First-principles data

Calculations on LaPd5In2 in Immm with DFT (r2SCAN) yield an absorption cross section per particle volume (C_abs/V) for a small sphere immersed in water, 400 to 700 nm of 17 μm²/μm³ and an absorption cross section per particle volume (C_abs/V) for a small sphere immersed in water, 700 to 1350 nm of 5.8 μm²/μm³.

Calculations on CaAu5 in F-43m with DFT (r2SCAN) yield an absorption cross section per particle volume (C_abs/V) for a small sphere immersed in water, 400 to 700 nm of 20 μm²/μm³ and an absorption cross section per particle volume (C_abs/V) for a small sphere immersed in water, 700 to 1350 nm of 4.9 μm²/μm³.

Calculations on Pd6Ag5Te in Immm with DFT (r2SCAN) yield an absorption cross section per particle volume (C_abs/V) for a small sphere immersed in water, 400 to 700 nm of 22 μm²/μm³ and an absorption cross section per particle volume (C_abs/V) for a small sphere immersed in water, 700 to 1350 nm of 5.0 μm²/μm³.

Calculations on silver antimony selenide (AgSbSe2) in I41/amd with DFT (r2SCAN) yield an absorption cross section per particle volume (C_abs/V) for a small sphere immersed in water, 400 to 700 nm of 14 μm²/μm³ and an absorption cross section per particle volume (C_abs/V) for a small sphere immersed in water, 700 to 1350 nm of 3.4 μm²/μm³.